First-principles data

Crystal; Space group; Case; Method; Remark; Surface energy [J/m²]
SnGa2ZnAs4; I-42m; (211)-oriented surface; r2SCAN+rVV10; -; 0.90
V6Ni4Bi2Ag3NaO24; C2/c; (011)-oriented surface; r2SCAN+U; may be polar; 0.95
AlGaSi2As2; P63mc; (11-21)-oriented surface; r2SCAN+rVV10; may be polar; 1.19
HfGa2Al; P4/mmm; (111) surface; r2SCAN; -; 0.75